DFT results

We ran r2SCAN+rVV10 on the reaction Hf(C2H5)* + 3 F* → Hf vacancy + HfF3(C2H5)(g) at a top Hf atom (originally bonded to 6 F) on HfF4 (100) surface (cell area 1.52 nm²) (remark: not checked against measurements) and found that its ΔE_des of the etch product is 3.82 eV.

We ran rev-vdW-DF2//r2SCAN+rVV10 on the reaction Hf(HCOO)* + 3 F* → Hf vacancy + HfF3(HCOO)(g) at a top Hf atom (originally bonded to already come out onto the surface, 6.3 Å from its site, and has 6 F) on fluorinated m-HfO2(-111) with 18.3 F/nm² (reconstructed surface, 1.31 nm² cell) (remark: not checked against measurements; the surface has many rebuilt forms, and lower ones may exist; the surface is metastable, as it has a lower form) and found that its ΔE_des of the etch product is 2.43 eV.

When the reaction Al(dmae)3* + 3 H* (on O) → Al vacancy holding 3 H + Al(dmae)3(g) (dmae = 2-dimethylaminoethoxide) at a top Al atom (originally bonded to 3 O) on bare α-Al2O3(0001) (1.37 nm² cell) is calculated with HSE06-D3(BJ)//r2SCAN+rVV10 (remark: not checked against measurements; a state may be metastable; crowded by its periodic images), the ΔE_des of the etch product is 6.86 eV.

When the reaction AlCl* + 2 F* → Al vacancy + AlF2Cl(g) at a top Al atom (originally bonded to 5 F) on amorphous AlF3 (a-AlF3) (cell area 1.39 nm²) is calculated with RPBE//r2SCAN+rVV10 (remark: not checked against measurements; one site of one small amorphous model), the ΔE_des of the etch product is 2.30 eV.